DFT results

Within optB88-vdW//r²SCAN+rVV10, the reaction MoCl5 → MoCl5* (between the inhibitors) at a full inhibitor layer of pivalic acid (bound by tBuCOOH → C5H9O* + O* + ½ H2; 2.6 per nm²) on bare Mo(110) (1.54 nm² cell) (remark: not checked against measurements; other bonds change too) is found to have a reaction energy from the separated reactants to the adsorbed products of -1.51 eV. An added As atom (bonded to 3 O at 1.75 to 1.80 Å; 3.0 Å into the amorphous SiO2 from the interface) at a Si dangling bond (backed by three O) with As in place of the Si (charge 0; 3.0 Å into the amorphous SiO2 from the interface) in a stack of SiO2 on (001) silicon was studied in HSE06 (remark: one small model of the interface), where its IAO partial charge on As in the ground state equals 1.36 e. An O atom (neighbours Ga at 1.90 Å (which has 4 O), Ga at 1.91 Å (4 O), Ga at 1.94 Å (3 O); 5.8 Å from the defect) at an O vacancy holding one H (charge 0; as H on metal; the missing O was bonded to 1 Ga and 3 Zn; nearest metals Zn at 2.0 Å, Zn at 2.0 Å, Ga at 2.0 Å, Zn at 2.1 Å and Zn at 3.6 Å) in amorphous gallium-zinc oxide (1:1 Ga:Zn) was studied in HSE06 on r²SCAN geometries (remark: not checked against measurements; a learned potential made the glass; this form is never the stable one in HSE06), where its Fermi contact coupling A_iso of ¹⁷O equals -76.8 MHz, its ¹⁷O hyperfine coupling A_xx (smallest-magnitude principal value) equals -68.9 MHz, its principal ¹⁷O hyperfine coupling constant of intermediate magnitude equals -69.1 MHz and its largest-magnitude principal value of the ¹⁷O hyperfine tensor equals -92.4 MHz. Within HSE06-D3//r²SCAN+rVV10, Si(nPr)Cl3 adsorbed on Si(100)-(2×1), with one H on each dimer atom (coverage 0.85 per nm², intact) (remark: not checked against measurements) is found to have an adsorption energy, defined as E(adsorbate/surface) − E(surface) − E(free adsorbate) of -0.55 eV. Within transition-state theory on optB88-vdW//r²SCAN+rVV10, MoOF4 adsorbed on AlN(0001) with 75% of the surface Al atoms bearing NH2 and 25% bearing NH3 (1.00 nm² cell, gas at 10 Pa) (remark: not checked against measurements; includes a surface proton's move; the polar slab has an unscreened field) is found to have a log10(equilibrium coverage) of the molecularly adsorbed species at 250 °C, as a fraction of sites and with reactions neglected of -5.1. Within PBEsol, (Li, Y)-codoped w-ZnO with Li on 4.17% and Y on 4.17% of cation sites (stress-free, one quasi-random Zn44Li2Y2O48 cell, single domain) (remark: the same calculation in r2SCAN+rVV10 missed its lab check) is found to have a d33 of 17.1 pm/V, a d31 of -8.1 pm/V, a d15 of -14.1 pm/V and a d33,f with in-plane substrate clamping, along c of 7.92 pm/V. SH⁻ formation from AsCl2(SH) by gas-phase DEA with loss of neutral AsCl2 was studied in ωB97M-V//ωB97X-D3(BJ) (remark: not checked against measurements), where its reaction threshold energy from thermochemistry at 0 K equals 0.20 eV. Within PBEsol on HSE06 geometries, O on C's site next to a vacancy of C in 4H-SiC (space group P63mc) (4H polytype, charge +1, spin 1/2, on the hexagonal site of C and the quasi-cubic site of C, about Cs symmetry, nucleus: C with 4 Si at 1.87 to 2.03 Å, 3.42 Å from the atom with the most spin, mean of 2 alike) is found to have a ¹³C Fermi contact term a of 31.2 MHz, a ¹³C anisotropic hyperfine parameter b (A∥ = a + 2b) of 5.00 MHz and a Voronoi spin population of the atom of 0.052 electrons. Within ωB97X-D3(BJ), gaseous SbOF2⁻ (singlet, anion of: difluorooxoantimony) is found to have a distance between the antimony and oxygen atoms of 1.817 angstrom, a distance from the antimony centre to a ligand fluorine atom of 1.977 angstrom, a F-Sb-F bond angle of 92 deg and an angle subtended at Sb by F and O of 103 deg. Al(CH3)2 adsorbed on Al-terminated θ-CuAl2(001) precovered with 2.2 acac per nm² (1.83 nm² cell, acac: acetylacetonate) was studied in r²SCAN+rVV10//rev-vdW-DF2 (remark: the same calculation in rev-vdW-DF2 missed its lab check on clean surfaces; the surface itself rearranges; the layer has a lower arrangement that the search missed), where its reaction energy of formation from solid aluminum, gaseous CH4 and gaseous H2 equals 0.73 eV. Within PBEsol ΔSCF on r²SCAN+rVV10 geometries, a C atom (in a molecule with no bond to the surface; bonded to 2 H and 2 C) of intact adsorbed (2,4-dimethylpentadienyl)(ethylcyclopentadienyl)ruthenium on a-SiO2 with OH coverage of 4.1 nm⁻² (coverage 0.69 per nm²) (remark: its lab check passed, but had no case like this; one small patch, and a learned potential made the glass; the surface is metastable, as it has a lower form) is found to have a C 1s BE (vs. E_vac of the adsorbate-free surface, one-point calibration to experiment) of 290.17 eV. Within r²SCAN, beryllium on the indium sublattice at the In-core 90° Shockley partial dislocation in InP (space group F-43m) (Burgers vector 1/6⟨112⟩, line along ⟨110⟩, glide plane (111), core structure: glide set, with the double-period reconstruction, one defect per 16.7 Å of line) (remark: this method missed its lab check in Si; includes the potential of a charged line, which depends on the cell) is found to have a defect–dislocation binding energy at E_F = E_V + 0.54 eV, positive for attraction of 0.88 eV and a defect–dislocation binding energy at E_F = E_V + 1.03 eV, positive for attraction of -0.07 eV. Within ωB97M-V/C-PCM//B3LYP-D4, F⁻ attack on a Si(OH)3-OSiH3 cluster representing SiO2 with Si–O bond rupture in aqueous medium (no further explicit waters, etchant at 1 mol/L, associative path) (remark: this method missed its lab check; with so few waters the separated reactants lie too high, so the etchant seems too reactive) is found to have a Gibbs energy change ΔG for forming the prereaction complex from the separated reactants at 25 °C of -39.7 kJ mol⁻¹, a ΔG of TS1 for Si-F bond formation at 25 °C with respect to the separate reactants of -24.2 kJ mol⁻¹, a G(adduct intermediate) − G(separated reactants) at 25 °C of -48.8 kJ mol⁻¹, a free energy of the second transition state (Si–O bond breaking) relative to the isolated reactants at 25 °C of -8.1 kJ mol⁻¹ and a Gibbs free energy of the product complex relative to the separated reactants at 25 °C of -26.2 kJ mol⁻¹. H2 on Ru(0001) precovered with 1.9 ethylbenzene molecules per nm² (1.59 nm² cell, PhEt: ethylbenzene) was studied in optB88-vdW//rev-vdW-DF2 (remark: the same calculation in rev-vdW-DF2 missed its lab check on clean surfaces; an adsorbed state may be short-lived), where its energy of adsorption (negative = exothermic) equals -0.33 eV. Reacted Mo(NMe2)4 (split into C8H22MoN4 (on W) and 2 × H (on W)) on pristine tungsten (110) substrate (coverage 0.88 per nm²) was studied in r²SCAN on r²SCAN+rVV10 geometries (remark: other products may be lower), where its work function Φ of the adsorbate/substrate system equals 3.58 eV. One HF molecule in a-SiO2 (1 OH per 6 Si, Si36O75H6 supercell) (at one cell's bottleneck, in a ring of 11 Si and 11 O atoms, centred 1.67 Å from the nearest atom of the undisturbed glass, closest contact H to O 1.47 Å) was studied in transition-state theory on r²SCAN+rVV10 (remark: not checked against measurements; the glass is a bond-switching model; uncertain by an order of magnitude or more; a real film may be far more permeable), where its log₁₀ gas permeability in mol·m/(m²·s·Pa), that cell, dilute limit, 200 °C equals -17.2 and its log₁₀ gas permeability in mol·m/(m²·s·Pa), that cell, dilute limit, 400 °C equals -16.7. The reaction Si(nPr)(OMe)3 → C6H15O3Si* + H* (by C-H scission; Si(nPr)(OMe)3 = trimethoxy(propyl)silane) on clean (111) surface of platinum (1.07 nm² cell) was studied in optB88-vdW//r²SCAN+rVV10 (remark: not checked against measurements; its electronic state is in doubt), where its adsorbed-product state energy with respect to the isolated reactants (with annealing of the surface) equals -1.18 eV. bond cleavage in isolated HfO(OH)2⁻ giving HfO(OH) + OH⁻ was studied in ωB97M-V//ωB97X-D3(BJ) (remark: not checked against measurements), where its dissociation energy at 0 K equals 4.80 eV. Within r²SCAN+rVV10, m-phase HfO2 (P21/c), Si dopant at 3.12% of cation sites, non-charge-compensated O vacancies at 1.56% of O sites (stress-free, one quasi-random Hf31SiO63 cell) is found to have a ρ of 9.920 g/cm3 and an effective polar-mode frequency of 347 cm-1. Within HSE06, a N_O-N_O pair in c-In2O3 (charge +1, spin 1/2, about C2 symmetry, nucleus: In with 5 O at 2.17 to 2.20 Å and 1 N at 2.28 Å, 2.28 Å from the atom with the most spin, mean of 2 alike) is found to have a C_Q(¹¹⁵In) of 120 MHz, an asymmetry parameter η of 0.66, a Voronoi spin population of the atom of 0.002 electrons, a N_s↑ − N_s↓ in the atom's PAW sphere of -0.001 electrons, a p-projected spin magnetization within the atom's PAW sphere of 0.001 electrons and a d contribution to the site's PAW-sphere spin magnetisation of 0.003 electrons. Within PBE0-D3(BJ)//ωB97X-D3(BJ), the gas-phase dissociative ionization e⁻ + Zr(MeCp)2 → Zr(MeCp)⁺ + MeCp + 2 e⁻ (remark: not checked against measurements) is found to have a reaction threshold energy from thermochemistry at 0 K of 10.01 eV. Within CCSD(T)//ωB97X-D3(BJ), the electron-attachment-induced fragmentation of vapor-phase TaFCl2 into TaFCl⁻ and neutral Cl (remark: not checked against measurements; a ground state's spin is unsure) is found to have a reaction threshold energy from thermochemistry at 0 K of 3.31 eV. the gas-phase dissociative electron attachment e⁻ + SnMe2(SiH3) → SnMe2⁻ + SiH3 was studied in B2GP-PLYP-D3(BJ)//ωB97X-D3(BJ) (remark: not checked against measurements), where its reaction threshold energy from thermochemistry at 0 K equals 0.91 eV. Within PBEsol, wz-AlN with a cation-site Sc concentration of 45.8% (stress-free, one quasi-random Al26Sc22N48 cell, uniform polarization reversal through the layered hexagonal structure) (remark: not checked against measurements) is found to have a transition-state energy for polarization switching, relative to the initial polar state of 7.4 meV per formula unit and an energy of the switched state referenced to the as-built state, dopants staying on the same sites of -1.9 meV per formula unit.